| formula | case | method | remark | segregation energy from an interstitial site in bulk Ru (negative if bound) (most stable site) [eV] |
|---|---|---|---|---|
| C impurity at the (20-21) symmetric tilt boundary with [1-210] tilt axis in hexagonal close-packed Ru | one solute atom per 0.72 nm² | DFT (PBEsol) | the same calculation in r2SCAN missed its lab check | -1.34 |
| nitrogen at the coincidence interface joining Ru(0001) to β-Si3N4(0001) | one solute atom per 1.58 nm², matched at 25:3 surface cells, rotated by 30°, Si3N4 strained by 2.6% and 2.6% | DFT (PBEsol) | not checked against measurements; an idealized interface, with no sites tried inside the Si3N4 | -2.05 |